Calculated properties

Formula; System; Method; Remark; Result
α-cristobalite SiO₂(101) surface with 4.9 single silanol groups/nm²; "reaction O-SiHCl2* + O → O-SiCl2* + OH (hydrogen abstraction by a radical; following O-H* + SiHCl3 → O-SiHCl2* + HCl; the grafted Si is bonded to one O of the surface), computational cell spanning 1.63 nm^2"; rev-vdW-DF2//r²SCAN+rVV10; "not checked against measurements; other bonds change too"; overall reaction energy ΔE (isolated reactants → isolated products) -0.59 eV
(0001) surface of β-Si₃N₄ covered with NH₂ (6.0 nm⁻²) and NH (6.0 nm⁻²); "reaction N-SiH(NMe2)2* + N → N-SiH(NMe2)(NMeCH2)* + NH (hydrogen abstraction by a radical; following N-H* + SiH(NMe2)3 → N-SiH(NMe2)2* + HNMe2; the grafted Si is bonded to one NH of the surface), computational cell spanning 1.50 nm^2"; rev-vdW-DF2//r²SCAN+rVV10; not checked against measurements; "overall reaction energy ΔE (isolated reactants → isolated products) 0.33 eV; ΔE (separated reactants → adsorbed products, before desorption) -0.05 eV; ΔE_des (gaseous product) 0.38 eV"
Rh(CH₂CHCH₂)(CO)₂* → Rh(CH₂CHCH₂)(CO)* + CO* step on a mixed Al/Rh-terminated RhAl(110) slab carrying 4.0 co-adsorbed Al(CH₃) per nm²; periodic surface cell of 1.01 square nanometres; RPBE//rev-vdW-DF2; "this method puts whole depositions too far uphill; an adsorbed state may be short-lived"; energy of reaction with all species adsorbed separately -1.13 eV
Ru(C₆H₆)(a) → Ru(a) + C₆H₆(a) on the RuAl(110) surface terminated by both Al and Ru; -; r²SCAN+rVV10//rev-vdW-DF2; "this method puts whole depositions too far uphill; the slab's lower magnetic state isn't used"; energy of reaction with all species adsorbed separately 0.46 eV
cleavage of CH₃OH* into CH₂OH* + H* on a D0₂₃ ZrAl₃(110) slab terminated by Al; -; RPBE//rev-vdW-DF2; not checked against measurements; energy of reaction with all species adsorbed separately 0.04 eV
SiH₂Cl₂(ads) → SiH₂Cl(ads) + Cl(ads) on CoSi₂(110) with mixed Co/Si termination; -; rev-vdW-DF2; not checked against measurements; energy of reaction with all species adsorbed separately -0.94 eV
the reaction Al(dmap)(CH3)* → Al(CH3)* + dmap* on Al-terminated Ni2Al3(10-11); dmap: 1-dimethylamino-2-propoxide; r²SCAN+rVV10//rev-vdW-DF2; this method puts whole depositions too far uphill; energy of reaction with all species adsorbed separately -0.22 eV
Ge(110) capped by a monolayer of F, one on each topmost Ge; "etch step (*Ge)(*GeF)GeF2 + Cl2(g) → (*Ge)GeClF2 + *GeClF (Cl2 breaking the Ge-Ge chain bond; once the site has reacted with 1 F2), in-plane supercell area: 1.36 nm2"; ωB97M-V//r²SCAN+rVV10; not checked against measurements; reaction energy referenced to the separated reactants -2.90 eV
amorphous SiOCN with 11% H (modelled as Si40O40N18C10H14); reaction Si-N + CH3OH → Si-OCH3 + H-N of one molecule with one Si-N bond, lowest found in a search over such bonds; r²SCAN+rVV10; "this method missed its lab check on reaction energies; the glass is a bond-switching model"; reaction energy ΔE referenced to the isolated molecule and the bare glass, negative if favorable -1.50 eV
SiH₂CH₃(ads) → CH₃(ads) + SiH₂(ads) on Mo/Si-terminated t-MoSi₂(110); -; rev-vdW-DF2; not checked against measurements; energy of reaction with all species adsorbed separately 0.20 eV
clean AlAs(001)-c(4×4)β; reaction PH3(g) → PH2* + H* (dissociative adsorption) at the two atoms of one dimer (bare As and bare As), the dimer is the middle one of its block, 1.28 nm² cell; RPBE//r²SCAN+rVV10; "not checked against measurements; other bonds change too"; reaction energy ΔEr with respect to the isolated reactants 1.50 eV
reaction H2* + Cl* → HCl* + H* on Si-terminated Mo3Si(110) precovered with 8.9 Cl per nm²; periodic surface cell of 1.35 square nanometres; rev-vdW-DF2; "not checked against measurements; the layer rearranges into a higher form than its reference, and a lower one may exist"; energy of reaction with all species adsorbed separately -0.51 eV
the reaction Mo((CH3)3CN)2(N(CH3)2)2* → Mo((CH3)3CN)(N(CH3)2)2* + (CH3)3CN* on Si-terminated Mo5Si3(110); -; rev-vdW-DF2; this method puts whole depositions too far uphill; energy of reaction with all species adsorbed separately -1.66 eV
α-AlF₃(01-12) with one extra AlF₃ formula unit; "ligand transfer F* + TiCl4 → Cl* + TiFCl3, which hands Cl to the added Al atom (originally bonded to 5 F; already with 2 Cl in place of as many F), in-plane supercell area: 1.92 nm2"; ωB97M-V//r²SCAN+rVV10; "not checked against measurements; other bonds change too"; reaction energy before product desorption, relative to the separated reactants -1.21 eV
MgF₂(110); ligand transfer F* + GaCl3 → Cl* + GaFCl2, which hands Cl to a top Mg atom (originally bonded to 5 F), in-plane supercell area: 1.58 nm2; ωB97M-V//r²SCAN+rVV10; "not checked against measurements; the ligand ends on another atom"; overall reaction energy, separated reactants to separated products 0.69 eV
the reaction CH3CH2I* → CH2CH2I* + H* on Ru(0001) precovered with 2.9 CH2CHCH2 per nm²; 1.02 nm² cell; RPBE//rev-vdW-DF2; "not checked against measurements; an adsorbed state may be short-lived"; energy of reaction with all species adsorbed separately 1.11 eV
F loss from SiClF₂* to give SiClF* and F* on the Si-terminated (210) facet of HfSi (axis convention b < c < a); -; rev-vdW-DF2; not checked against measurements; energy of reaction with all species adsorbed separately 0.01 eV
the reaction Hf(MeCp)2* → Hf(MeCp)* + (MeCp)* on Hf/N-terminated HfN(100); -; optB88-vdW//rev-vdW-DF2; this method puts whole depositions too far uphill; energy of reaction with all species adsorbed separately 0.13 eV
SiH₃CH₃* → CH₃* + SiH₃* step on a mixed Co/Si-terminated CoSi(100) slab carrying 3.4 co-adsorbed CO per nm²; periodic surface cell of 1.17 square nanometres; rev-vdW-DF2; not checked against measurements; energy of reaction with all species adsorbed separately -0.17 eV
reaction Ti(CH3CH(CH3)O)* → Ti(CH3C(CH3)O)* + H* on Si/Ti-terminated C54-TiSi2(131) (axes a < b < c); -; optB88-vdW//rev-vdW-DF2; this method puts whole depositions too far uphill; energy of reaction with all species adsorbed separately 0.39 eV
F elimination from adsorbed SiF₄ to adsorbed SiF₃ on Si-terminated ZrSi₂(021) (lattice axes c < a < b); -; RPBE//rev-vdW-DF2; not checked against measurements; energy of reaction with all species adsorbed separately -0.43 eV
bare Si(100), with buckled dimers (p(2×2)); reaction SiH(NMe2)3 → SiH(NMe2)2* + NMe2* (dissociative adsorption), 1.18 nm² cell; RPBE//r²SCAN+rVV10; "not checked against measurements; other bonds change too"; reaction energy ΔEr with respect to the isolated reactants -1.09 eV
H elimination from adsorbed AlH₂(acac), giving adsorbed AlH(acac) and H, on Pt(111); acac: acetylacetonate; RPBE//rev-vdW-DF2; "this method puts whole depositions too far uphill; a pose with a barely broken bond is lower"; energy of reaction with all species adsorbed separately -2.45 eV
surface reaction CHCHCHC_ads → CHCHCH_ads + C_ads over Rh(100); -; RPBE//rev-vdW-DF2; not checked against measurements; energy of reaction with all species adsorbed separately -0.53 eV